{"formula": "orthorhombic AuSrBaLi", "sg": "Pmmn", "xc": "r2SCAN", "energy of formation [eV per atom]": -0.42}
{"formula": "rhombohedral Co3Mg2Li3O8", "sg": "R-3m", "xc": "r²SCAN+rVV10", "energy of formation [eV per atom]": -2.10}
{"formula": "triclinic CaP5", "sg": "P-1", "xc": "r2SCAN", "energy of formation [eV per atom]": -0.40}
{"formula": "IrSi2", "sg": "Fm-3m", "xc": "r2SCAN", "energy of formation [eV per atom]": -0.54}